Calculated properties

Compound  Symmetry  Theory  Remark  ΔE<sub>f</sub> [eV per atom]
Ca1 Mn1 Te2  No. 12  revPBE  doubtful: it includes the strain energy of another functional's geometry  -0.82